Simulation summary

1. Nb₄AlC₃ MAX phase: r²SCAN+rVV10 bulk elastic modulus 230 GPa
2. V₅Al₂ in C2/m: r2SCAN rigidity modulus 77 GPa, Young's modulus E 193 GPa
3. Tb₂PdAl₄Ge₂(100) in I4/mmm: r2SCAN electron work function 3.96 eV
4. stannite CuZn₂GaSe₄ in I-42m: HSE06 Nv*K* for holes (HSE06) 1.1, smallest eigenvalue of the HSE06 hole effective mass tensor 0.57 m₀, maximum effective mass of holes over all directions with the HSE06 hybrid functional 0.72 m₀, smallest HSE06 direct gap between the top two valence bands near the band edge 0.01 eV, assured valence-band Fermi surface complexity factor Nv*K* from HSE06 1.1, assured hole density-of-states effective mass (HSE06) 0.69 m₀
5. MgZr₂O₅ in Cmcm: G₀W₀@r²SCAN, before the exciton calculated QP gap Eg (G₀W₀, no e–h interaction) 6.89 eV
6. Pr₂PtZn in Fm-3m: r2SCAN rigidity modulus 24 GPa, Young's modulus E 65 GPa
7. V₅Se₄(001) in C2/m: r2SCAN surface energy per unit area 0.46 J/m²
8. Pd4Cu5 in Immm, (011) surface: RPA, on RPBE's structures RPA adsorption energy of CO -1.29 eV
9. AgZnGaSe₃ in I-42d: HSE06 calculated Eg^dir 1.49 eV, calculated band gap with SOC 1.42 eV, theoretical density 5.44 g/cc, decomposition energy (negative if stable) 15 meV atom⁻¹
10. TbO(NO₃) in Aem2: r2SCAN (remark: 4f levels left out) calculated bandgap energy 3.40 eV
11. V₂ReOs in Fm-3m: r2SCAN calculated bandgap energy 0.00 eV
12. fluorite-type CoSi₂(111) in Fm-3m: RPBE adsorption energy of intact NH₃ (RPBE) -0.35 eV
13. jacobsite (MnFe₂O₄), start: HSE06: DFT (HSE06) bandgap of the HSE06 calculation used as input to G0W0 1.62 eV
14. CoNi₇Si₈ in P-1: r²SCAN+rVV10 net magnetization 0.00 μB/atom
15. ZrAu₃(100) in Pmmn: r2SCAN electron work function 4.65 eV
16. ZrNiH3 in Cmcm, (041) surface, no spin: r2SCAN electron work function 4.15 eV
17. Sc₃SiTe₂(01-12) in P-3m1: r2SCAN r2SCAN molecular adsorption energy of NH₃ -1.11 eV
18. La3AsO in Pm-3m: r²SCAN+rVV10 theoretical density 7.11 g/cc, decomposition energy (negative if stable) 251 meV atom⁻¹, cohesive energy 5.45 eV/atom, N(EF) 0.95 per eV per atom
19. Gd₃Zn₁₁ in Immm: r2SCAN net magnetization 1.62 μB/atom
20. Hf₂Pd₂In(201) in P4/mbm: r2SCAN surface energy per unit area 1.60 J/m²
21. Li8CrO6 in P63cm: HSE06 calculated Eg^dir 4.06 eV
22. Ti3P-type Ta₃Ge(100): PBEsol surface energy per unit area 2.70 J/m²
23. tetragonal Sr₂NiWO₆: r²SCAN+U+rVV10 theoretical density 7.01 g/cc, decomposition energy (negative if stable) -35 meV atom⁻¹ [expt.: Sr2NiWO6 (tetragonal double perovskite, I4/m): density = 6.97 g/cm³ (powder, nanostructure, 292 K, X-ray density, nanocrystalline, 49 nm crystallites, XRD Rietveld refinement)]
24. Fe7Ni3 in C2/m, interstitial Ni: r2SCAN lattice volume expansion due to a single nickel interstitial 17.5 Å³, total magnetic moment of the cell with one extra Ni atom relative to the pristine cell 0.52 Bohr magnetons